Computed values

Al4MoNi5 (P4/mmm, No. 123), +1% biaxial strain in the (001) plane by MVS => average DOS within approximately ±0.2 eV of the Fermi level 0.617 states/eV per atom
HfMo7 (P4/mmm, No. 123) by DFT (r2SCAN) => average DOS within approximately ±0.2 eV of the Fermi level 0.492 states/eV per atom
Al3S4 (P-43m, No. 215) by OFR2 => average DOS within approximately ±0.2 eV of the Fermi level 0.330 states/eV per atom, energy per atom referenced to the C2/m structure 45.10 meV atom⁻¹
As2HfSb2Zr3 (P3m1, No. 156) by HSEsol (remark: doubtful) => average DOS within approximately ±0.2 eV of the Fermi level 0.225 states/eV per atom
Hf2Te6Ti (C2/m, No. 12), -2% biaxial strain in the (100) plane by rev-vdW-DF2 => average DOS within approximately ±0.2 eV of the Fermi level 0.358 states/eV per atom, E_strain 4.051 meV atom⁻¹, ⟨σ_∥⟩ (tension positive) -1.139 GPa
NiP3Si2 (Imm2, No. 44), +3% uniaxial strain along [001], other dimensions held by vdW-DF-C09 => average DOS within approximately ±0.2 eV of the Fermi level 0.224 states/eV per atom
IrNi2Ta (P4/mmm, No. 123) by r2SCAN+rVV10 => average DOS within approximately ±0.2 eV of the Fermi level 0.322 states/eV per atom, mean magnitude of the group velocity on the Fermi surface 2.828 10⁵ m/s
Cd2Se3Sn2Te (Amm2, No. 38), on the lattice of Pb2Sn2Se3Te by hybrid DFT (HSE06) => average DOS within approximately ±0.2 eV of the Fermi level 0.074 states/eV per atom
As2NaSn2 (R-3m, No. 166) by DFT (r2SCAN) => average DOS within approximately ±0.2 eV of the Fermi level 0.299 states/eV per atom
A-type Ce2O3 by DFT (r2SCAN) (remark: doubtful: the cells may be in different spin or electronic states, so their differences needn't come from the stated change) => average DOS within approximately ±0.2 eV of the Fermi level 1.445 states/eV per atom
TaVSi2As2 (P4mm), +2.4% biaxial strain in the (110) plane by DFT (LDA) => average DOS within approximately ±0.2 eV of the Fermi level 0.256 states/eV per atom, E_strain 20.90 meV atom⁻¹, ⟨σ_∥⟩ (tension positive) 9.046 GPa
Co4Ge5Ta (P4/mmm, No. 123) by optB86b-vdW => average DOS within approximately ±0.2 eV of the Fermi level 0.809 states/eV per atom, degree of spin polarisation around E_F -44.80 %, largest local spin magnetic moment μ_spin 0.723 Bohr magnetons
AsSb (C2/m) by HSE06+D3(BJ) => average DOS within approximately ±0.2 eV of the Fermi level 0.047 states/eV per atom
IrCu4Ag (P3m1), +2% uniaxial strain along [11-20] by DFT-PBEsol (remark: doubtful: the average over energy may be far from the value at the Fermi level itself, and can even change the other way) => average DOS within approximately ±0.2 eV of the Fermi level 0.534 states/eV per atom
Hf4Ru3Zn (P4/mmm, No. 123) by DFT (LDA) => average DOS within approximately ±0.2 eV of the Fermi level 0.287 states/eV per atom
Ni2RhRu7 (P3m1, No. 156) by hybrid DFT (HSE06) => average DOS within approximately ±0.2 eV of the Fermi level 0.682 states/eV per atom
PtRh2Sc3 (P4/mmm, No. 123) by v2-sregTM (remark: doubtful: the k-mesh, or the interpolation on it, may be too coarse) => average DOS within approximately ±0.2 eV of the Fermi level 0.461 states/eV per atom
CdI4Nb (C2/m, No. 12), +2.25% shear strain between [001] and [010] by r2SCAN+D3(BJ) => average DOS within approximately ±0.2 eV of the Fermi level 0.759 states/eV per atom, E_strain 1.019 meV atom⁻¹, shearing stress 0.431 GPa
C4Nb2WZr (C2/m, No. 12) by vdW-DF-cx => average DOS within approximately ±0.2 eV of the Fermi level 0.398 states/eV per atom
Bi2PbSr (P4/mmm, No. 123), on the lattice of SrGaBi2 by TM => average DOS within approximately ±0.2 eV of the Fermi level 0.597 states/eV per atom, mean magnitude of the group velocity on the Fermi surface 7.255 10⁵ m/s
Hf2MnIn (P4/mmm) by M06-SX => average DOS within approximately ±0.2 eV of the Fermi level 0.203 states/eV per atom, mean magnitude of the group velocity on the Fermi surface 5.410 10⁵ m/s
HfPd (P4/nmm, No. 129), +1.5% biaxial strain in the (110) plane by DFT-PBEsol => average DOS within approximately ±0.2 eV of the Fermi level 0.866 states/eV per atom, E_strain 6.629 meV atom⁻¹, ⟨σ_∥⟩ (tension positive) 4.192 GPa
BaYCu2Ga2 (P-3m1), +2.4% uniaxial strain along [1-100] by hybrid DFT (HSE06) => average DOS within approximately ±0.2 eV of the Fermi level 0.464 states/eV per atom
Ni2PdSi2 (I4/mmm, No. 139), at 4 GPa by WC => average DOS within approximately ±0.2 eV of the Fermi level 0.597 states/eV per atom
PtNi2Si4 (R-3m) by DFT (r2SCAN) => average DOS within approximately ±0.2 eV of the Fermi level 0.252 states/eV per atom, shear modulus (VRH average) 73.67 GPa, E_Hill 194.5 GPa, second-order elastic constant C11 265.1 GPa, second-order elastic constant C12 174.7 GPa, second-order elastic constant C13 87.68 GPa
Co3Ge2S2 (R-3m, No. 166), +6.75% shear strain between [0001] and [1-100] by DFT-PBEsol => average DOS within approximately ±0.2 eV of the Fermi level 0.652 states/eV per atom, degree of spin polarisation around E_F 10.47 %, largest local spin magnetic moment μ_spin 0.124 Bohr magnetons, E_strain 14.31 meV atom⁻¹, shearing stress 5.028 GPa
NiIn4Ag (P4/mmm), +0.5% biaxial strain in the (001) plane by DFT-PBEsol => average DOS within approximately ±0.2 eV of the Fermi level 0.414 states/eV per atom, E_strain 0.264 meV atom⁻¹, ⟨σ_∥⟩ (tension positive) 0.560 GPa
SeTe2Y4 (R-3m, No. 166) by DFT (LDA) => average DOS within approximately ±0.2 eV of the Fermi level 0.938 states/eV per atom
BiCuSn (R-3m, No. 166), at 1.5 GPa by HLE17 (remark: doubtful) => average DOS within approximately ±0.2 eV of the Fermi level 0.371 states/eV per atom
CuNb2 (P63/mmc, No. 194) by mBEEF => average DOS within approximately ±0.2 eV of the Fermi level 0.857 states/eV per atom
moncheite (PtTe2), -1% biaxial strain in the (0001) plane by OFR2 => average DOS within approximately ±0.2 eV of the Fermi level 0.422 states/eV per atom, mean magnitude of the group velocity on the Fermi surface 5.202 10⁵ m/s, E_strain 2.585 meV atom⁻¹, ⟨σ_∥⟩ (tension positive) -1.715 GPa
CCrMoN (P3m1, No. 156), -1% biaxial strain in the (0001) plane by WC => average DOS within approximately ±0.2 eV of the Fermi level 0.474 states/eV per atom, mean magnitude of the group velocity on the Fermi surface 4.296 10⁵ m/s